ordered TiGe1.5Si0.5 [Amm2] by r2SCAN → bulk modulus 120 GPa
Mg4Zr3 [R-3m], (0001) surface by r2SCAN → work function 4.0 eV
NiAs2O6 [P-31m] by r2SCAN → mass per unit volume 5.79 g/cm3, formation energy with respect to competing phases -47 meV/atom, atomization energy per atom 4.36 eV/atom
ordered Mg0.2Cd0.8S [I-4] by r2SCAN+rVV10 → E_form -1.0 eV/atom
Mg4ZnSe5 [Cmc21] by r2SCAN, at 300 K with vibrations → r2SCAN volume at 300 K including vibrational effects 25.77 Å3/atom
RbMgBO3 [P213] by G0W0 from r2SCAN → p-type Fermi surface complexity factor Nv*K* from G0W0 5.6, mh* (G0W0, lightest direction) 5.68 m0, one-shot GW effective mass of holes in the heaviest direction 5.68 m0, assured G₀W₀ valence-band complexity factor 5.6, assured m*_DOS,h (G₀W₀) 15.54 m0
AlInCu2Se3S [P1] by r2SCAN → E_form -0.7 eV/atom
Y4CoCu3 [Pm], (102) surface by r2SCAN → γ_surf 1.2 J/m^2